| compound | space group | method | energy of the dominant peak in the electron energy-loss spectrum from time-dependent DFT [eV] |
|---|---|---|---|
| tetragonal K2CrCl6 | I4/mmm | time-dependent LDA | 23.5 |
| Os2Be | I4/mmm | time-dependent LDA | 29.5 |
| hexagonal lithium chloride (LiCl) | P6_3/mmc | time-dependent r2SCAN | 19.5 |
| BaP8 | C2/m | time-dependent LDA | 19.5 |
| tetragonal SiS2 | I-42d | time-dependent LDA | 19.6 |
| hexagonal Os2Ir7C | P-6m2 | time-dependent r2SCAN | 33.7 |
| hexagonal Os6RhIr | P-6m2 | time-dependent r2SCAN | 31.8 |
| monoclinic ReB2C | C2/m | time-dependent LDA | 27.0 |
| Re2PtC | P-6m2 | time-dependent r2SCAN | 30.4 |
| Ti3Mo4B8C2 | Immm | time-dependent r2SCAN | 25.2 |
| MgCl2 | Pnma | time-dependent LDA | 20.1 |
| epsilon-TiH2 | I4/mmm | time-dependent r2SCAN | 21.1 |
| hexagonal vanadium diboride | - | time-dependent r2SCAN | 25.6 |
| trigonal C2H | P-3m1 | time-dependent r2SCAN | 27.6 |
| hexagonal Ac3Al2S7 | P6_3 | time-dependent r2SCAN | 24.2 |
| MgBr2 | Pnma | time-dependent LDA | 18.2 |